Calculated properties

Calculations on Zn5S3TeSe in P1 with PBEsol+D3(BJ) (remark: doubtful: it includes the strain energy of another functional's geometry) yield a formation energy of -0.68 eV/atom.
Calculations on TaNb3S8 in R3m with rVV10 yield an elastic constant C33 of 52.02 GPa, an elastic constant C44 of 8.71 GPa and a Poisson's ratio (Hill average) of 0.286.
Calculations on NbSi in Pnma with rev-vdW-DF2 (remark: doubtful: it includes the strain energy of another functional's geometry) yield a formation energy of -0.49 eV/atom.
Calculations on LaAgCuAl3 in P-6m2 with DFT-LDA (remark: doubtful: it includes the strain energy of another functional's geometry) yield a formation energy of -0.42 eV/atom.
Calculations on InGa3AlSb5 in R3m ((0001) biaxial strain, ε = +2%) with PET-OMat-S (machine-learned potential) yield a lowest optical phonon at the zone centre (negative if imaginary) of 28.28 cm⁻¹.
With PBE0, we obtain for CsAcSe2 in P63/mmc (-0.8% biaxial strain in the (11-20) plane) a calculated band gap of 3.98 eV.
Calculations on CaMnSn in P4/nmm with optPBE-vdW yield a formation energy of -0.34 eV/atom.
Calculations on BaPt3Ga2 in P6/mmm with GGA-PBEsol yield an elastic constant C44 of 53.53 GPa, a Drude plasma energy (mean over directions) of 5.398 eV, a Drude plasma energy (in the basal plane) of 3.269 eV, a Drude plasma energy (along c) of 8.127 eV, a resistivity times mean free path, ρλ (mean over directions) of 15.29 10⁻¹⁶ Ω m² and a resistivity times mean free path, ρλ (in the basal plane) of 30.63 10⁻¹⁶ Ω m².